1. La5Ir2 (C2/c), (100)-oriented surface, La-terminated, with Ir beneath: r2SCAN surface energy 0.8 J/m²
2. ZnSnSb2 (zinc tin antimonide) (I-42d), (101)-oriented surface, terminated by a half-occupied layer of Sb, with Zn beneath: r2SCAN+rVV10 surface energy 0.7 J/m²
3. Sr3Mg2In (P-3m1), (10-10)-oriented surface, Sr2MgIn-terminated, with Sr2Mg2 beneath: r2SCAN surface energy 0.6 J/m²
4. Bi3ScS6 (R-3), (14-50)-oriented surface, terminated by 3 S, with Bi2S beneath: r2SCAN+rVV10 surface energy 0.6 J/m²
5. GdMoO4 (I4_1/amd), (110)-oriented surface, terminated by 2 O, with GdMo beneath: r2SCAN+U surface energy 0.8 J/m²
6. LaSiAs3 (Pna2_1), (110)-oriented surface, La-terminated, with LaAs beneath: r2SCAN surface energy 0.6 J/m²
7. Zr2Se (Pnnm), (010) surface, ending in Se (out of ZrSe) over Zr, Zr (out of ZrSe), Se, Zr, Zr2Se, Zr, Zr, Zr2Se, Zr, Se, ZrSe, Zr, Zr, ZrSe and Se: r2SCAN surface energy 1.4 J/m²
8. Gd2US5 (Pnma), (110)-oriented surface, S-terminated, with 2 S beneath: r2SCAN surface energy 0.7 J/m²